Q: What does PBEsol ΔSCF on r2SCAN+rVV10 geometries give for an O atom (in CH3O3S; bonded to S) of the adsorbed product of the step OH* + MeSO3H → O3SMe* + H2O on (101) surface of α-cristobalite SiO2 with a single-silanol density of 4.9 nm⁻² (areal coverage of 0.61 per square nanometer) (remark: not checked against measurements; the product may have lower forms)?
A: The ΔBE(O 1s) relative to gas-phase MeSO3H (O bonded to S) is -0.24 eV.

Q: What does rev-vdW-DF2 give for Ba on Mo's site in free-standing monolayer 2H-MoS2 (remark: the same atoms are lower as another defect; a lower bound, as the guest's own compounds aren't counted; not checked against measurements)?
A: The formation energy of the neutral defect under Mo-rich conditions, with μ_Ba referenced to bcc Ba is 5.34 eV and the formation energy of the neutral defect under S-rich conditions, with μ_Ba referenced to bcc Ba is 2.66 eV.

Task: estimate the r2SCAN on r2SCAN+rVV10 geometries result for a surface Ni atom (bonded to 6 Al and 4 Ni, and to Ga of the adsorbate; 0.2 Å below the adsorbate-free surface's top heavy atom) beside intact adsorbed GaEt3 on bare NiAl(110) (coverage 1.08 per nm²) (remark: at best metastable, as a reacted form is lower).
Answer: Bader charge on Ni in the ground state -1.85 e and q_Bader(Ni) with the core hole (hole charge included) -1.06 e

Q: What does DD-PBE0 give for O-site Cl in amorphous In-Zn mixed oxide ([In]:[Zn] = 1:3) (local environment of the original O: three In–O bonds (2.08, 2.11, 2.35 Å), one Zn–O bond (2.15 Å)) (remark: a learned potential made the glass; not checked against measurements; one site in one model)?
A: The V_O filling energy per ½Cl2 (charge 0 vacant, +1 occupied, ε_F at the CBM, negative if energy is released) is -0.86 eV and the V_O filling energy per ½Cl2 (charge +2 vacant, +1 occupied, ε_F at the CBM, negative if energy is released) is -0.96 eV.

Task: estimate the HSE06 ΔSCF result for an added F atom (bonded to 1 Al at 1.73 Å and 1 In at 2.30 Å with an angle of 117°; 2.3 Å into the amorphous Al2O3 from the interface) at an O vacancy with added F (charge +1; 2.3 Å into the amorphous Al2O3 from the interface) in a stack of amorphous Al2O3 on amorphous InGaZnO4 (remark: atoms' shifts narrowly missed their lab check; one small model of the interface).
Answer: energy of the F 1s core level below the valence band maximum (VBM) of amorphous InGaZnO4, calibrated to a single measured line 683.22 eV

Task: estimate the HSE06 hybrid DFT result for a nearest-neighbor Si_Hf–F_O pair in orthorhombic hafnium(IV) oxide (space group Pca21) (most stable configuration of each charge state) (remark: not checked against measurements).
Answer: trace of the relaxation volume tensor for q = +1, E_F at the VBM 4.8 Å³, relaxation volume ΔV_rel of the +1 charge state, Fermi energy at the conduction band edge 6.2 Å³, formation energy shift per percent of tensile biaxial (001) strain, q = +1, at E_F = E_V -91 meV/% and dE^f/dε under [100] uniaxial tension, charge state +1, E_F = E_V -77 meV/%

Q: What does r2SCAN+rVV10 give for monoclinic P21/c Hf0.5Zr0.5O2 with 3.12% cation-site Ca doping and 1.56% of O sites vacant for charge compensation (ε_xx = ε_yy = +2% referred to the polar phase's (001) plane, this phase's own lowest-energy orientation, one SQS realization, Zr16Hf15CaO63) (remark: not checked against measurements)?
A: The mean strain-clamped static permittivity, electronic plus ionic is 18.2, the clamped static ε_⊥ with the long axis and the twofold axis in-plane is 20.5, the mean electronic dielectric constant is 4.65, the lowest principal static dielectric constant at constant strain is 15.4, the second-largest principal static permittivity at constant strain is 18.7 and the largest principal static relative permittivity ε^S is 20.6.

Q: What does HSE06 on r2SCAN geometries give for a Zn atom (bonded to 4 O at 2.01 to 2.08 Å) in amorphous In-Ga-Zn oxide (In:Ga:Zn = 5:1:6) (defect-free, quenched sample 2) (remark: such values missed their lab check; a learned potential made the glass)?
A: The ⁶⁷Zn NQCC (C_Q) is 21.8 MHz.

Q: What does HSE06 on r2SCAN geometries give for an O atom (bonded to 1 In, 1 Ga and 1 Zn; 3.66 Å from the defect) at an O vacancy holding one H (charge -1; as H on metal; the missing O was bonded to 1 In and 2 Ga; nearest metals Ga at 1.8 Å, Ga at 2.0 Å, Ga at 2.8 Å, In at 3.0 Å and Zn at 3.3 Å) in amorphous oxide with a metal composition of In:Ga:Zn = 1:3:2 (remark: such values missed their lab check; a learned potential made the glass; metals trap two of the electrons, and in HSE06 such forms are almost never as stable as charge +1; includes a lasting rearrangement of the glass)?
A: The NQCC C_Q for ¹⁷O is 5.23 MHz.

Task: estimate the r2SCAN meta-GGA result for an interstitial K atom in organosilicate glass (SiCOH) with 25% CH2 bridges (charge state +1, averaged over cells) (remark: not checked against measurements; the glass is a bond-switching model).
Answer: E_m for migration 10 Å away from the lowest-energy site 1.00 eV

Q: What does RPBE on rescaled rev-vdW-DF2 geometries give for Co/Si-terminated CoSi(100) with one Co atom 0.1 Å below the surface replaced by Cu (remark: the same calculation in rev-vdW-DF2 missed its lab check on pure metals; the clean slab may be magnetic)?
A: The incorporation energy of Cu in place of Co with respect to crystalline Cu and ferromagnetic crystalline Co is 0.33 eV.

Q: What does DD-PBE0 give for F on O's site in amorphous In-Ga-Zn oxide (In:Ga:Zn = 4:2:3) (at an O site originally bonded to Zn at 1.92 Å, Zn at 1.99 Å, Zn at 2.00 Å, In at 2.17 Å, Fermi level at the conduction band minimum, against ½F2 and ½O2) (remark: a learned potential made the glass; not checked against measurements; one site in one model; includes a lasting rearrangement of the glass)?
A: The formation energy of the defect in the -1 charge state is -0.15 eV.

Task: estimate the B2GP-PLYP-D3(BJ)//ωB97X-D3(BJ) result for the gas-phase dissociation SnMe3(CF3) → SnMe2(CF3) + CH3 (remark: not checked against measurements).
Answer: BDE at 0 K 2.95 eV

Task: estimate the r2SCAN-D4/SMD//B3LYP-D4 result for hydrolytic cleavage of the gallium–nitrogen bond of the GaN model compound GaCl2(H2O)-NH2 by H2O in an aqueous medium (neat H₂O, hydrolytic route, 3 added explicit H₂O) (remark: this method missed its lab check; the metal has fewer neighbors than in many solids, so may react far more easily than its film; the metal may hold too few waters; ωB97M-V's barriers on metals are below measured ones).
Answer: Δ‡G at 25 °C (greatest increase from the reactants or any preceding local minimum) 45.2 kJ mol⁻¹ and per-bond log10 TST rate (rate in s⁻¹) in water alone at T = 25 °C 4.9

Q: What does ωB97X-D3(BJ) give for the transition state of the gas-phase protolysis IrCp(CO)2 + HI → IrI(CO)2 + CpH (singlet-state reaction)?
A: The modulus of the imaginary frequency ω‡ is 1152 cm-1 and the Hirshfeld charge of the first reactant fragment is 0.46 e.

Task: estimate the rev-vdW-DF2 result for TaCl5 on an otherwise clean Mo(110) surface (non-dissociative adsorption, θ = 0.89 nm⁻²) (remark: the same calculation in r2SCAN+rVV10 missed its lab check; at best metastable, as a reacted form is lower in r2SCAN+rVV10).
Answer: ΔE_ads (negative means binding) -4.03 eV

Task: estimate the transition-state theory on rev-vdW-DF2//r2SCAN+rVV10 result for the reaction O-H* + Ru(EtCp)2 → O-Ru(EtCp)* + EtCpH (Ru(EtCp)2 = bis(ethylcyclopentadienyl)ruthenium) at a full inhibitor layer of 3-hexyne (bound by hexyne + H* → C6H11*; 2.7 per nm²) on amorphous TiO2 with 4.1 OH per nm² (1.46 nm² cell, gas at 10 Pa) (remark: not checked against measurements; an unconfirmed saddle; one patch of a glass that a learned potential made; with estimated vibrations).
Answer: log10 k_fwd (k_fwd in s⁻¹, adsorbed reactant) at 250 °C -19.1

Task: estimate the DD-r2SCAN result for the W_Hf defect in monoclinic hafnium zirconate (space group Pc) (total magnetic moment 3 μB for q = -1 and 2 μB for q = -2) (remark: one charge is never the lowest (negative U)).
Answer: (-1/-2) defect level above the top of the valence band 5.52 eV and (-1/-2) defect level below the bottom of the conduction band 0.81 eV

Task: estimate the r2SCAN meta-GGA result for the Al vacancy on Al-terminated L12 Al3Sc(110) (ideal cut, lowest-energy termination) (remark: this method missed its lab check on pure metals' adatoms).
Answer: migration energy barrier in the [001] direction 0.81 eV, total activation energy of diffusion (E_form + E_mig) in the [001] direction, stoichiometric crystal at 300 °C 1.22 eV, diffusion barrier E_m perpendicular to [001] 1.27 eV and Arrhenius activation energy for diffusion (formation + migration) at right angles to [001], stoichiometric material at 300 °C 1.68 eV

Task: estimate the HSE06 hybrid DFT result for interstitial H in amorphous Ga-Zn oxide (Ga:Zn = 5:1) (remark: a learned potential made the glass; not checked against measurements; the RPA puts such levels lower in energy).
Answer: standard deviation across samples of the (+1/-1) charge transition level, using the most stable site for each charge state (hydride only for charge -1) 0.14 eV and standard deviation over samples of the +1/-1 transition level, between each charge's most stable site 0.16 eV

Task: estimate the detailed balance with unit sticking on optB88-vdW//rev-vdW-DF2 result for Rh(MeCp)(chd) adsorbed on Rh(111) (chd: 1,3-cyclohexadiene) (remark: the same calculation in rev-vdW-DF2 missed its lab check on binding energies).
Answer: log10 k_des (s⁻¹) at 200 °C 2.8, log10 k_des (s⁻¹) at 300 °C 5.3 and log10 k_des (s⁻¹) at 400 °C 7.0

Experimentally, the (110) surface of Nb (Im-3m) has a work function of 4.33 eV ((110) face, photoelectric).
Q: What does r2SCAN+rVV10 on rescaled PBEsol geometries give for cubic columbium (110) (space group Im-3m) (without surface reconstruction) (remark: not checked against measurements)?
A: The E_vac − E_F is 4.70 eV.

Task: estimate the r2SCAN + defect scattering theory result for the H_i defect in cubic ruthenium monosilicide (space group Pm-3m) (remark: not checked against measurements; may not be converged with the cell's size).
Answer: dρ_0/dc (c → 0) 1.51 μΩ cm per at.%

Task: estimate the HSE06+D3(BJ) result for an O vacancy with added F near the interface of amorphous HfO2 on monolayer WSe2 (in the amorphous HfO2, 2.0 Å away from interface 1) (remark: one site in one model; the defect moves or rebonds away from this site; includes a wider rearrangement of the stack; a lower structure may be missing; not checked against measurements).
Answer: binding energy (positive if bound) relative to a free F atom (Fermi level at the VBM of monolayer WSe2) 5.52 eV, binding energy (positive if bound) relative to a free F atom (Fermi level at mid-gap of monolayer WSe2) 6.39 eV and binding energy (positive if bound) relative to a free F atom (Fermi level at the CBM of monolayer WSe2) 7.27 eV